DFT results

With HSE, we obtain for BiO2 (#141) (remark: doubtful: it includes the strain energy of another functional's geometry) a total energy with respect to the rutile-type structure of 3.03 meV per atom.